Crystal & Space group & Case & Method & Remark & Surface energy γ [J m-2] \\
\hline
VRuCoGa(110) slab & F-43m & film thickness 6.2 Å & r²SCAN & doubtful & 2.31 \\
Sn3GeSe4 & P2/c & (110) surface, 10.5 Å film & HISS & doubtful: it includes the strain energy of another functional's geometry & 0.03 \\